Q: What does r²SCAN+rVV10 give for CoNiSi2 (Pmn21)?
A: The density of states within about 0.2 eV of the Fermi energy is 0.292 states/eV per atom.

Task: estimate the PET-OMAD-S (machine-learned potential) result for Ba2SrSi6 (P-3m1, trigonal).
Answer: volume per atom 23.9 Å³ per atom

Task: estimate the GFN1-xTB (tight binding) result for ordered Sn0.1Si0.4Ge0.5 (R3m, rhombohedral) (biaxial ε_∥ = +1%, (11-20) plane) (remark: doubtful: the k-mesh, or the interpolation on it, may be too coarse).
Answer: density of states within about 0.2 eV of the Fermi energy 0.066 states/eV per atom

Q: What does PET-MAD-S 1.6 (machine-learned potential) give for GaAlAsSb (R3m, rhombohedral) (biaxial ε_∥ = -1%, (10-10) plane) (remark: without LO-TO splitting)?
A: The highest phonon wavenumber at q = 0 (without LO–TO splitting) is 336 cm^-1.

Task: estimate the LDA result for La2PbTiO6 (R-3) (remark: doubtful).
Answer: electron band mass 3.74 mₑ

Q: What does PBE give for YIn2Al2N5 (Cm, monoclinic) (uniaxially strained by -2% along [010])?
A: The length of lattice vector a is 11.41 Å, the lattice constant b is 3.330 Å, the lattice constant c is 8.445 Å, the mass density is 5.290 g/cm³, the ⟨d_NN⟩ is 1.995 Å and the distance from aluminum to the closest atom in its first coordination shell is 1.897 Å.

Q: What does PBEsol give for ZnS (P63mc, hexagonal) ((0001) in-plane biaxial strain of +3%, no out-of-plane cell relaxation)?
A: The computed lowest direct band-gap energy E_dir is 1.750 eV.
When unstrained ZnS (sphalerite, F-43m) is measured, the band gap is 3.6 eV (at Γ).

Q: What does r²SCAN give for Ba3InFeO6 (R-3c)?
A: The maximum local spin moment is 4.090 μB.